DFT results

W substituting for V in VAgGa (P4/nmm) (1 in 8) was studied in GGA-PBEsol, where its density of electronic states g(E) within roughly 0.4 eV on either side of the Fermi level equals 0.469 states/eV per atom.

Within HSE, BaPd4Bi2 (P42/mnm) is found to have a density of electronic states g(E) within roughly 0.4 eV on either side of the Fermi level of 0.415 states/eV per atom.

A sulfur dopant on a carbon site in Sc3C2 (#164) (1 of 14 replaced) was studied in AM05, where its density of electronic states g(E) within roughly 0.4 eV on either side of the Fermi level equals 0.487 states/eV per atom.

An iridium dopant on a strontium site in cubic SrFeO3 (1 of 8 replaced) was studied in r2SCAN-L, where its density of electronic states g(E) within roughly 0.4 eV on either side of the Fermi level equals 0.369 states/eV per atom, its degree of spin polarisation around E_F equals -11.86 %, its total spin moment per cell equals 29.89 Bohr magnetons and its maximum spin magnetic moment on a single atom equals 3.358 Bohr magnetons.

Sr10Si10O (#12) was studied in rev-vdW-DF2, where its density of electronic states g(E) within roughly 0.4 eV on either side of the Fermi level equals 0.316 states/eV per atom.

Within HISS, a bismuth dopant on a germanium site in YGeS (#139) (1 of 10 replaced) is found to have a density of electronic states g(E) within roughly 0.4 eV on either side of the Fermi level of 0.253 states/eV per atom.

Within r²SCAN, Ta2MoN3 (P-6m2) is found to have a density of electronic states g(E) within roughly 0.4 eV on either side of the Fermi level of 0.332 states/eV per atom.

Within HSE, Sr2Au6AgZn (C2/m) is found to have a density of electronic states g(E) within roughly 0.4 eV on either side of the Fermi level of 0.310 states/eV per atom.

Silicon at a substitutional site in Nb (1 of 32 replaced) was studied in GGA-PBEsol, where its density of electronic states g(E) within roughly 0.4 eV on either side of the Fermi level equals 1.238 states/eV per atom.

A titanium dopant on a nickel site in L12 Ni3Sn (#221) (1 of 24 replaced) was studied in r2SCAN+rVV10, where its density of electronic states g(E) within roughly 0.4 eV on either side of the Fermi level equals 0.626 states/eV per atom.

Neutral interstitial barium in BaMg8Al4 (#139) (52-atom simulation cell) was studied in r2SCAN+D3(BJ)+SOC, where its density of electronic states g(E) within roughly 0.4 eV on either side of the Fermi level equals 0.393 states/eV per atom.

A neutral niobium vacancy (site 5 of 6) in TaNb6MoC4 (#156) (48-atom simulation cell) was studied in HSE, where its density of electronic states g(E) within roughly 0.4 eV on either side of the Fermi level equals 0.329 states/eV per atom.

Within BEEF-vdW, Nb2MoCu (#123) is found to have a density of electronic states g(E) within roughly 0.4 eV on either side of the Fermi level of 0.773 states/eV per atom.

Within SG4, a neutral platinum vacancy (site 1 of 2) in Pt2Ni2Cu2Al9 (#156) (45-atom simulation cell) is found to have a density of electronic states g(E) within roughly 0.4 eV on either side of the Fermi level of 0.227 states/eV per atom.

Within GGA-PBEsol, Au substituting for Cu (11-fold site) in BaCu8P4 (P-1) (1 in 16) is found to have a density of electronic states g(E) within roughly 0.4 eV on either side of the Fermi level of 0.327 states/eV per atom.

A neutral magnesium vacancy (13-fold site) in Mg3Ag2Ga4Al2 (#164) (44-atom simulation cell) was studied in r2SCAN+rVV10, where its density of electronic states g(E) within roughly 0.4 eV on either side of the Fermi level equals 0.272 states/eV per atom.

Within DFT-LDA, NiAuAgIn2 (#156) is found to have a density of electronic states g(E) within roughly 0.4 eV on either side of the Fermi level of 0.496 states/eV per atom.

A magnesium dopant on a silver site (site 2 of 3) in Ag5Cu4 (#12) (1 of 20 replaced) was studied in r2SCAN+rVV10, where its density of electronic states g(E) within roughly 0.4 eV on either side of the Fermi level equals 0.285 states/eV per atom.

Sc2Ni5Cu5 (#47) was studied in GGA-PBEsol, where its density of electronic states g(E) within roughly 0.4 eV on either side of the Fermi level equals 0.726 states/eV per atom.

Within GGA-PBEsol, a platinum dopant on a gold site in Ca4AuGa3 (#25) (1 of 4 replaced) is found to have a density of electronic states g(E) within roughly 0.4 eV on either side of the Fermi level of 0.655 states/eV per atom.

A neutral Ta-on-Si antisite (next to 1 Nb, 5 Si, 1 Ta and 3 W) in TaNbWSi6 (Fmm2) (27-atom cell) was studied in GGA-PBEsol, where its density of electronic states g(E) within roughly 0.4 eV on either side of the Fermi level equals 0.313 states/eV per atom.

Within GGA-PBEsol, HfPt5Al (#123) is found to have a density of electronic states g(E) within roughly 0.4 eV on either side of the Fermi level of 0.358 states/eV per atom.

Within r²SCAN, ZrTaO4 (#2) is found to have a density of electronic states g(E) within roughly 0.4 eV on either side of the Fermi level of 0.471 states/eV per atom.

A phosphorus dopant on a sulfur site in Sc4S (#166) (1 of 7 replaced) was studied in r²SCAN, where its density of electronic states g(E) within roughly 0.4 eV on either side of the Fermi level equals 1.260 states/eV per atom.

Within HSE, an iron dopant on a nickel site in MgNiSi (#62) (1 of 8 replaced) is found to have a density of electronic states g(E) within roughly 0.4 eV on either side of the Fermi level of 0.260 states/eV per atom.

Within r2SCAN+rVV10+SOC, a lead dopant on a tin site in Zr5Sn3C (#193) (1 of 12 replaced) is found to have a density of electronic states g(E) within roughly 0.4 eV on either side of the Fermi level of 0.521 states/eV per atom.

Within rVV10, a neutral Mo-on-V antisite (site 1 of 2) in V2ReMoS8 (Pmm2) (24-atom cell) is found to have a density of electronic states g(E) within roughly 0.4 eV on either side of the Fermi level of 0.224 states/eV per atom.

Mo2C (#162) was studied in HSEsol, where its density of electronic states g(E) within roughly 0.4 eV on either side of the Fermi level equals 0.500 states/eV per atom.

A neutral molybdenum antisite on the hafnium site in Hf2Zr3MoN6 (#157) (36-atom simulation cell) was studied in HSE, where its density of electronic states g(E) within roughly 0.4 eV on either side of the Fermi level equals 0.265 states/eV per atom.

Within SG4, a scandium dopant on a gold site in L12 AuCu3 (1 of 8 replaced) is found to have a density of electronic states g(E) within roughly 0.4 eV on either side of the Fermi level of 0.314 states/eV per atom.

Within r²SCAN, Sr substituting for La in La2IrRh3Ga4 (C222) (1 in 6) is found to have a density of electronic states g(E) within roughly 0.4 eV on either side of the Fermi level of 0.460 states/eV per atom.

Within r2SCAN+SOC, a neutral germanium vacancy (next to 6 Pt and 1 Ru) in RuPt4NiGe4 (#38) (30-atom simulation cell) is found to have a density of electronic states g(E) within roughly 0.4 eV on either side of the Fermi level of 0.482 states/eV per atom.